DFT (r2SCAN) run on a-Hf0.9Nb0.1O2.05–GaN interface (remark: a learned potential made the glass) finished: gate dielectric density = 8.284 g/cm³, optical permittivity of the dielectric = 4.141
r2SCAN with HSE06 band edges run on Si(111) with a VSi2 overlayer, with P segregated at the interface (remark: this method failed its lab check) finished: φBn = 0.41 eV, φBp = 0.71 eV
r2SCAN+rVV10 with HSE06 band edges run on LaOF(001) (P4/nmm) with an AgGaS2(101) (I-42d) overlayer finished: valence-band offset (film minus the substrate) = 1.29 eV, conduction-band offset (film minus the substrate) = -2.83 eV
r2SCAN+rVV10 with HSE06 band edges run on Pm-3m LiTl(110) on Pnma LaScO3(001) (remark: this method failed a lab check: a barrier's change between two metals on one substrate) finished: φBn = 2.16 eV, φBp = 3.67 eV
r2SCAN+rVV10 with HSE06 band edges run on Mo3Ga(100) (Pm-3n)/Bi2Se3O10(100) (C2/c) (remark: this method failed a lab check: a barrier's change between two metals on one substrate) finished: φBp = 3.10 eV
r2SCAN+rVV10 run on PtSe2(0001) (P-3m1)/SrTe(100) (Fm-3m) finished: smallest cross-interface atomic separation = 3.43 Å, interface dipole = 0.71 eV
r2SCAN with HSE06 band edges run on Si(111) with an Er3Si5 overlayer, with Sn segregated at the interface (remark: this method failed its lab check; 4f levels left out) finished: φBn = 0.15 eV, φBp = 0.96 eV
hybrid DFT (HSE06) run on N substituting for Ge or Si at the Si0.5Ge0.5/Si(110) heterointerface, incorporated dose: 1.19x10^14 at/cm2 (remark: another sort of site lies lower; the alloy is an ordered stand-in) finished: relative energy E_rel on an interior Si lattice site (main interface site taken as zero) = 0.10 eV, energy difference ΔE for Si-site substitution in the first Si atomic layer, measured from the main interface site = 0.00 eV, ΔE (substituting for Ge in bulk Si0.5Ge0.5, relative to the main interface site) = -0.01 eV
r2SCAN+rVV10 with HSE06 band edges run on Ta(110) deposited on baddeleyite-structured HfO2(−111) finished: φBn = 1.75 eV
r2SCAN+rVV10 run on Os(0001) on Pd-ended PdCoO2(0001) (delafossite structure) finished: work of separation W_sep = 5.21 J m-2, Wad (capped at 2γ_metal) = 5.21 J m-2, Young–Dupré contact angle = 65 °, vertical distance across the interface = 2.26 Å
r2SCAN+rVV10 with HSE06 band edges run on CaNb2O4(100) (Pbcm) with a Cu2HgSiTe4(001) (I-42m) overlayer finished: valence-band offset (film minus the substrate) = -0.08 eV, conduction-band offset (film minus the substrate) = -1.48 eV
a dielectric-dependent hybrid+SOC run on KNb0.25Ta0.75O3/SrZrO3 (substrate: PrScO3(001)) (remark: this method failed a lab check: barrier for electrons) finished: conduction-band offset (second layer minus the first layer) = 2.063 eV
r2SCAN+rVV10 with HSE06 band edges run on Ni3Si(110) (Pm-3m)/Si3N4(10-10) (P63/m) (remark: this method failed a lab check: a barrier's change between two metals on one substrate) finished: φBn = 3.46 eV, φBp = 2.33 eV
DFT (r2SCAN) run on InGaP2(110) with a TaSi2 overlayer finished: areal energy density of the interface = 1.46 J m-2
r2SCAN+rVV10 run on AuSn(10-10) (P63/mmc)/Ba2MgWO6(100) (Fm-3m) finished: smallest cross-interface atomic separation = 2.14 Å, interface dipole = 2.72 eV
DFT (r2SCAN) run on Ta3Sc/a-Al2O3 interface (remark: a learned potential made the glass; this method failed a lab check: effective work function on HfO₂) finished: effective work function = 3.539 eV
r2SCAN+rVV10 run on Pmmn Cu3Al(100) on F-43m SiC(110) (remark: this method failed a lab check: work of separation) finished: work of separation W_sep = 2.79 J m-2
DFT (r2SCAN) run on Ga2AsSb(110) with a Ti2AlC overlayer finished: areal energy density of the interface = -0.17 J m-2
DFT (r2SCAN) run on indium substituted for germanium or silicon at the interface of Ge grown on Si(001), incorporated dose: 1.69x10^14 at/cm2 finished: relative energy E_rel on an interior Si lattice site (main interface site taken as zero) = 0.53 eV, energy change on moving the solute from the main interface site to a substitutional site in the 6th Si atomic layer = 0.51 eV, dopant energy on the Si lattice site in the third Si atomic layer from the interface, relative to the primary interface site = 0.43 eV, energy for Si-site substitution in the second atomic layer of Si with respect to the main interfacial site = 0.41 eV, energy difference ΔE for Si-site substitution in the first Si atomic layer, measured from the main interface site = 0.23 eV, energy difference ΔE for Ge-site substitution in the first Ge atomic layer, measured from the main interface site = 0.20 eV
r2SCAN+rVV10 run on NiAl(110) deposited on OsB2(110) finished: work of separation W_sep = 3.41 J m-2, Wad (capped at 2γ_metal) = 3.41 J m-2, Young–Dupré contact angle = 45 °, vertical distance across the interface = 1.60 Å
r2SCAN+rVV10 run on TiTeS homobilayer finished: out-of-plane interlayer stiffness = 58.4 GPa/nm, shear stiffness Ks = 17.0 GPa/nm, vertical distance between the layers' facing surface atoms = 3.246 Å
r2SCAN+rVV10 run on YB2(11-20) (P6/mmm)/CoGe2(201) (Cmce) finished: work of separation W_sep = 2.81 J m-2, smallest cross-interface atomic separation = 2.12 Å, work function of the film minus that of the substrate = -1.78 eV
r2SCAN with HSE06 band edges run on LaNi/a-Al2O3 interface (remark: a learned potential made the glass; doubtful) finished: φBp = 5.017 eV
r2SCAN with hybrid band edges run on a-Ta0.6Si0.4O2.3–4H-SiC interface (remark: a learned potential made the glass; this method failed a lab check: barrier for electrons) finished: conduction-band offset (insulator minus the semiconductor) = 0.847 eV